First-principles data

At the HSEsol level, monoclinic BaSr7Zn8O16 (Pm, no. 6) shows an E_form of -2.23 eV/atom.
At the PBEsol level, rhombohedral zirconium monoarsenide (R3m, no. 160) shows an E_form of -1.19 eV/atom.
According to r2SCAN, Ruddlesden-Popper Sr3Hf2O7 (Cmc21, no. 36) has an E_form of -3.53 eV/atom.
According to r2SCAN+U, tetragonal Mg6VO8 (I4/mmm, no. 139) has an E_form of -2.92 eV/atom.
According to r2SCAN+rVV10, rhombohedral Ca3Cd2As2Se2 (R-3m, no. 166) has an E_form of -1.44 eV/atom.
At the r2SCAN level, orthorhombic Sn2IrO6 (Pmma, no. 51) shows an E_form of -1.53 eV/atom.
At the r2SCAN+rVV10 level, orthorhombic caesium tetrachloromercurate (Pnma, no. 62) shows an E_form of -1.73 eV/atom.
According to r2SCAN, triclinic ScSeS (P-1, no. 2) has an E_form of -1.70 eV/atom.
At the r2SCAN+rVV10 level, BaSc3Bi (I4/mmm) shows an E_form of -0.47 eV/atom.
At the r2SCAN+rVV10 level, monoclinic Cs2ScHfO3N (P21/m, no. 11) shows an E_form of -2.58 eV/atom.
As measured, Sc2O3 (cubic, Ia-3) has a formation enthalpy of -1909 kJ/mol. At the r2SCAN+U level, cubic Sc2O3 (Ia-3) (no spin) shows an E_form of -3.95 eV/atom.
According to r2SCAN, monoclinic BaCu2O4 (C2/m, no. 12) has an E_form of -1.40 eV/atom.
According to r2SCAN, rhombohedral Zr26Pd21Cu5Sn26 (R3, no. 146) has an E_form of -0.76 eV/atom.
According to r2SCAN, tetragonal Li3CuO2 (I-42d, no. 122) has an E_form of -1.44 eV/atom.
At the r2SCAN+rVV10 level, hexagonal KB4N4 (P-6m2, no. 187) shows an E_form of -1.20 eV/atom.
According to r2SCAN, monoclinic ThCN (C2/m, no. 12) has an E_form of -1.14 eV/atom.
At the r2SCAN level, rhombohedral Li7NbO6 (R3, no. 146) shows an E_form of -2.32 eV/atom.
According to r2SCAN, La2O (P4/mmm) has an E_form of -2.01 eV/atom.
According to r2SCAN, orthorhombic mercury(II) chromate (Pnma, no. 62) has an E_form of -1.30 eV/atom.
According to r2SCAN+rVV10, GdHg23Cd8PS31 (Cm) has an E_form of -0.39 eV/atom.
At the PBEsol level, HfGa (Cmcm) shows an E_form of -0.57 eV/atom.
At the r2SCAN level, orthorhombic BaAl4O7 (Pnma, no. 62) shows an E_form of -3.29 eV/atom.
At the r2SCAN level, tetragonal Zr2NiSi4SbTe (I4mm, no. 107) shows an E_form of -0.62 eV/atom.
According to r2SCAN, BaSnAs2 (C2/c) has an E_form of -0.78 eV/atom.
At the r2SCAN level, monoclinic Hf3PdGe3 (C2/m, no. 12) shows an E_form of -0.70 eV/atom.
According to HSE06, tetragonal AgScHfSe2S2 (P4122, no. 91) has an E_form of -1.50 eV/atom.
According to r2SCAN+rVV10, monoclinic KSbO2 (C2/c, no. 15) has an E_form of -1.70 eV/atom.
According to r2SCAN, orthorhombic Th2ZrN4 (Pbam, no. 55) has an E_form of -1.78 eV/atom.
At the r2SCAN level, MgCd4O5 (I4/m) shows an E_form of -1.55 eV/atom.
According to r2SCAN, tetragonal Li2Mg3SnP4 (I-42m, no. 121) has an E_form of -0.68 eV/atom.
At the r2SCAN level, orthorhombic Sr2Ce2O5 (Pbam, no. 55) shows an E_form of -3.32 eV/atom.
At the r2SCAN level, Be4Ga5Al3O16 (P-1) shows an E_form of -2.68 eV/atom.